{"formula": "F on O's site in a stack of amorphous HfO2 between TiN(001) electrodes", "case": "8.5 Å from the electrode's outer plane at interface 1, in the amorphous HfO2, at a site bonded to 3 Hf, 8.6×10¹³ per cm²", "xc": "LAK", "remark": "one site in one model; not checked against measurements", "defect formation energy for electrons exchanged with the electrode Fermi level, with respect to F2 and O2 molecules [eV]": 0.60}